Crystal & Symmetry & Case & Method & Remark & Result \\
\hline
Rh & Fm-3m & cleavage through a sheet of La on Rh sites in the (111) plane, 4.0 La per nm² or 1 per 4 primitive cells of the plane, neutral cell, cut between atomic planes 2.19 Å apart & r²SCAN & r2SCAN probably overstates the clean faces' magnetism & largest atomic magnetic moment (at a rigid opening of 2.2 Å) 0.47 μB; largest atomic magnetic moment (rigidly separated, far apart) 0.51 μB \\
InGaZnO$_4$ & P2/m, #10 & Li$_{\mathrm{Zn}}$–F$_{\mathrm{i}}$ center, Ga and Zn ordered in rows, charge -1, spin 1/2, about C1 symmetry, nucleus: O with 1 Ga at 1.86 Å and 2 Zn at 1.98 to 2.03 Å, 2.31 Å from the atom with the most spin & HSE06 & - & net p spin on the atom (in its PAW sphere) 0.192 electrons \\
amorphous In-Ga oxide (In:Ga = 2:1) & - & O atom (bonded to 3 In and 1 Ga; 3.97 Å from the defect) at an O vacancy holding two H (charge 0; as two H on metals; the missing O was bonded to 2 In and 1 Ga; nearest metals Ga at 1.9 Å, In at 2.0 Å, In at 2.1 Å, In at 3.4 Å and In at 3.8 Å) & LAK on r2SCAN geometries & such values missed their lab check; a learned potential made the glass; the structure isn't a minimum in HSE06; includes a lasting rearrangement of the glass & quadrupole coupling C_Q of ¹⁷O -2.38 MHz \\
silicon (001) (clean, 2x1 reconstruction) & - & band of the symmetric C-H stretch of CH3 bonded to Ge (one mode per cell) at the reacting site after the step GeH3CH3(g) → GeH2CH3* + H* (at the two atoms of one dimer (bare Si and bare Si)), slab model with a cell area of 2.4 nm² & r2SCAN+rVV10 & the product may have lower forms & mean length of the stretching bonds 1.091 Å; Cartesian force constant between the bond's two atoms (along the bond) 30.8 eV/Å² \\
non-crystalline In–Ga–Zn oxide with [In]:[Ga]:[Zn] = 1:3:2 & - & Ga atom (bonded to 4 O; 2.36 Å from the defect) at an O vacancy (charge +2; the missing O was bonded to 3 Ga; nearest metals Ga at 1.9 Å, Ga at 2.1 Å, Ga at 2.4 Å, Ga at 3.3 Å and Ga at 3.3 Å) & HSE06 on r2SCAN geometries & such values missed their lab check; a learned potential made the glass; includes a lasting rearrangement of the glass & quadrupole coupling C_Q of ⁷¹Ga 18.7 MHz \\
β-Si$_3$N$_4$ & P6$_3$/m, #176 & Al$_{\mathrm{Si}}$–B$_{\mathrm{Si}}$ center, charge -1, spin 1/2, about Cs symmetry, nucleus: Si with 4 N at 1.73 to 1.76 Å, 3.22 Å from the atom with the most spin, mean of 2 alike & PBEsol on HSE06 geometries & - & net spin on the atom (in its Voronoi cell) 0.002 electrons \\
gas-phase abstraction process Al(CH$_3$CH(CH$_3$)O)(CH$_3$)$_2$ + NH$_2$ → Al(CH$_3$CH(CH$_2$)O)(CH$_3$)$_2$ + NH$_3$ & - & - & transition-state theory with Eckart tunneling on ωB97M-V//ωB97X-D3(BJ) & overstated, as the saddle lies below the reactants & log10 of the rate constant in cm³ molecule⁻¹ s⁻¹ (100 °C, high-pressure limit) -9.3; log10 of the rate constant in cm³ molecule⁻¹ s⁻¹ (200 °C, high-pressure limit) -10.0; log10 of the rate constant in cm³ molecule⁻¹ s⁻¹ (300 °C, high-pressure limit) -10.7; log10 of the rate constant in cm³ molecule⁻¹ s⁻¹ (400 °C, high-pressure limit) -11.2 \\
Ti-doped GaAs (F-43m, 6.9×10²⁰ cm⁻³, 3.12% of Ga sites substituted) & - & neutral dopant in a -42m configuration, repeated periodically, cell clamped at the dopant-free r2SCAN lattice, SO coupling ignored & TASK on r2SCAN geometries & not checked against measurements; another form is close in energy, and other methods may prefer it; one dopant per cell can't show mixed charge states & number of free carriers per dopant in the host's bands 0.00 \\